r2SCAN run on Zr3Pt [Cmcm] finished: mean Bader effective charge QB of Zr = 0.77 e, mean Bader effective charge QB of Pt = -2.32 e
r²SCAN+rVV10 run on C9H6BrNO [No. 15] finished: mean Bader effective charge QB of C = 0.18 e, mean Bader effective charge QB of H = 0.17 e, mean Bader effective charge QB of O = -1.23 e, mean Bader effective charge QB of N = -1.32 e, mean Bader effective charge QB of Br = -0.08 e
r²SCAN+rVV10 run on BaCaHgP2 [Cmc21] finished: mean Bader effective charge QB of Ba = 1.34 e, mean Bader effective charge QB of Ca = 1.42 e, mean Bader effective charge QB of Hg = -0.13 e, mean Bader effective charge QB of P = -1.32 e
r2SCAN run on GaBiBa2O6 [No. 166] finished: mean Bader effective charge QB of Ba = 1.62 e, mean Bader effective charge QB of Bi = 2.54 e, mean Bader effective charge QB of Ga = 1.98 e, mean Bader effective charge QB of O = -1.29 e
r²SCAN+rVV10 run on LiTlRuBr6 [P312] finished: mean Bader effective charge QB of Li = 0.90 e, mean Bader effective charge QB of Tl = 0.74 e, mean Bader effective charge QB of Ru = 1.09 e, mean Bader effective charge QB of Br = -0.46 e
r²SCAN+rVV10 run on FrAuCl4 [C2/c] finished: mean Bader effective charge QB of Fr = 0.89 e, mean Bader effective charge QB of Au = 0.83 e, mean Bader effective charge QB of Cl = -0.43 e
r2SCAN run on Al2CuPd9 [No. 123] finished: mean Bader effective charge QB of Pd = -0.43 e, mean Bader effective charge QB of Cu = 0.31 e, mean Bader effective charge QB of Al = 1.80 e
r2SCAN run on CuPdSr2As4 [No. 38] finished: mean Bader effective charge QB of Sr = 1.44 e, mean Bader effective charge QB of Pd = -0.39 e, mean Bader effective charge QB of Cu = 0.06 e, mean Bader effective charge QB of As = -0.64 e
r²SCAN+rVV10 run on C6H6N10O10 [No. 14] finished: mean Bader effective charge QB of C = 0.80 e, mean Bader effective charge QB of H = 0.62 e, mean Bader effective charge QB of O = -0.61 e, mean Bader effective charge QB of N = -0.23 e
r2SCAN run on IrRuMn6 [No. 83] finished: mean Bader effective charge QB of Mn = 0.43 e, mean Bader effective charge QB of Ru = -1.03 e, mean Bader effective charge QB of Ir = -1.56 e
r²SCAN+rVV10 run on CuTaS3 [P21/m] finished: mean Bader effective charge QB of Cu = 0.54 e, mean Bader effective charge QB of Ta = 2.08 e, mean Bader effective charge QB of S = -0.87 e
r2SCAN run on CaCu2P4 [Fddd] finished: mean Bader effective charge QB of Ca = 1.49 e, mean Bader effective charge QB of Cu = 0.23 e, mean Bader effective charge QB of P = -0.49 e
r2SCAN run on GaMo8Nb2 [No. 12] finished: mean Bader effective charge QB of Nb = 0.57 e, mean Bader effective charge QB of Mo = -0.11 e, mean Bader effective charge QB of Ga = -0.26 e
r2SCAN run on Pt2Bi2O7 [No. 227] finished: mean Bader effective charge QB of Bi = 1.99 e, mean Bader effective charge QB of Pt = 1.64 e, mean Bader effective charge QB of O = -1.04 e
r²SCAN+rVV10 run on C6H8BKN4 [No. 36] finished: mean Bader effective charge QB of K = 0.86 e, mean Bader effective charge QB of B = 2.08 e, mean Bader effective charge QB of C = 0.26 e, mean Bader effective charge QB of N = -0.93 e, mean Bader effective charge QB of H = -0.10 e
r²SCAN+rVV10 run on SbI2Br3Cl6 [C2/m] finished: mean Bader effective charge QB of Sb = 2.36 e, mean Bader effective charge QB of I = 0.52 e, mean Bader effective charge QB of Br = -0.07 e, mean Bader effective charge QB of Cl = -0.53 e
r2SCAN run on SnCo5Sc2B2 [No. 127] finished: mean Bader effective charge QB of Sc = 1.56 e, mean Bader effective charge QB of Co = -0.41 e, mean Bader effective charge QB of Sn = 0.05 e, mean Bader effective charge QB of B = -0.56 e
r²SCAN+rVV10 run on C13H12Cl2O6Zn [No. 2] finished: mean Bader effective charge QB of Zn = 1.36 e, mean Bader effective charge QB of H = 0.10 e, mean Bader effective charge QB of C = 0.41 e, mean Bader effective charge QB of O = -1.22 e, mean Bader effective charge QB of Cl = -0.25 e
r2SCAN run on ScHf4TaGe4 [P4/m] finished: mean Bader effective charge QB of Sc = 1.36 e, mean Bader effective charge QB of Hf = 1.25 e, mean Bader effective charge QB of Ta = 0.22 e, mean Bader effective charge QB of Ge = -1.64 e
r2SCAN run on NbNiRhZn [F-43m] finished: mean Bader effective charge QB of Nb = 1.30 e, mean Bader effective charge QB of Ni = -0.38 e, mean Bader effective charge QB of Rh = -1.09 e, mean Bader effective charge QB of Zn = 0.17 e
r2SCAN run on AlAg2KF6 [No. 148] finished: mean Bader effective charge QB of K = 0.89 e, mean Bader effective charge QB of Ag = 0.79 e, mean Bader effective charge QB of Al = 2.64 e, mean Bader effective charge QB of F = -0.85 e
r2SCAN run on NiCoSc2 [No. 123] finished: mean Bader effective charge QB of Sc = 1.46 e, mean Bader effective charge QB of Co = -1.45 e, mean Bader effective charge QB of Ni = -1.46 e
r2SCAN run on Zn2V3C [No. 213] finished: mean Bader effective charge QB of V = 0.99 e, mean Bader effective charge QB of Zn = -0.54 e, mean Bader effective charge QB of C = -1.89 e
r2SCAN run on Pt4CuZn5 [P4/mmm] finished: mean Bader effective charge QB of Pt = -0.68 e, mean Bader effective charge QB of Cu = -0.15 e, mean Bader effective charge QB of Zn = 0.58 e